Computed values

AgCuP₂O₆ (space group C2/c, monoclinic) | r2SCAN (remark: has imaginary modes) | lowest phonon frequency ω_min (imaginary shown as negative) -28 cm^-1 | phonon cutoff frequency 1324 cm^-1 | maximum longitudinal phonon frequency at the Gamma point 1324 cm^-1
Rh₂WO₆ (space group P4₂/mnm, tetragonal) | r2SCAN (remark: has imaginary modes) | lowest phonon frequency ω_min (imaginary shown as negative) -74 cm^-1